Simulation summary

## La6AlSn in P4/mmm, No. 123
r²SCAN results
electronic DOS in a window of about ±0.2 eV centered on the Fermi energy: 1.291 states/eV per atom